When Pb$_3$Zr$_6$N$_4$ (P6$_3$/mmc) is calculated with r2SCAN, the formation energy is -1.24 eV/atom.
When Ba$_2$La$_2$Cu$_{13}$ (R-3m) is calculated with r2SCAN, the formation energy is -0.06 eV/atom.
When Ti2VPbSnC2 (P3m1) is calculated with r2SCAN, the formation energy is -0.51 eV/atom.
We ran r2SCAN on Mo$_2$CuZn$_2$Ge (C2/m) and found that its formation energy is 0.01 eV/atom.
We ran r2SCAN on HfTi$_2$Al (I4/mmm) and found that its formation energy is -0.22 eV/atom.
We ran r2SCAN on Mg$_{14}$InPb (P4/mmm) and found that its formation energy is -0.04 eV/atom.
When MnCoNiGe (P4/nmm) is calculated with r2SCAN, the formation energy is -0.30 eV/atom.
We ran r2SCAN on Cu$_2$AuBeZn (I4mm) and found that its formation energy is -0.09 eV/atom.
We ran r2SCAN on Ti2Mo2C3As2 (P-3m1) and found that its formation energy is -0.47 eV/atom.
When LaV$_3$O$_9$ (C222$_1$) is calculated with r2SCAN, the formation energy is -2.82 eV/atom.
We ran r2SCAN on Ba$_{16}$HfOsW$_6$O$_{40}$ (P1) and found that its formation energy is -2.87 eV/atom.
We ran r2SCAN on Na$_{15}$Mg$_4$Al$_7$Sn$_4$O$_{30}$ (C2) and found that its formation energy is -2.44 eV/atom.
When Ta$_2$WCo$_2$Au$_2$ (I4/mmm) is calculated with r2SCAN, the formation energy is -0.03 eV/atom.
We ran HSE06 on Ruddlesden–Popper Ba$_3$Sn$_2$O$_7$ and found that its formation energy is -2.34 eV/atom.
We ran r2SCAN on SrRh4Si3 (P4/mmm) and found that its formation energy is -0.90 eV/atom.
We ran r2SCANh on Ga$_{15}$TiSn$_7$IrO$_{40}$ (P1) and found that its formation energy is -1.95 eV/atom.